Computed values

Experiment gives CdCl2 (R-3m) a = 3.844, c = 17.489 Å (C19) and a density of 4.05 g/cm³ (given as relative density). PBE+D3(BJ) gives CdCl2 in R-3m a lattice constant a of 3.856 Å, a lattice constant c of 17.57 Å, a density of 4.034 g/cm³, a mean distance to the nearest neighbour of 2.652 Å and a shortest distance from Cd to another atom of 2.652 Å.
TPSS predicts that LiPtAuGa in F-43m, cubic has an energy of formation of -0.4 eV/atom.
SevenNet-0 (machine-learned potential) predicts that SrLaInO4 in I4mm, tetragonal has a volume of 16 Å³/atom.
PBEsol+SOC gives Ge5Si7 in P3m1, trigonal (remark: doubtful: the gap is so narrow that the bands may be crossed or inverted) a calculated band gap of 0.1 eV.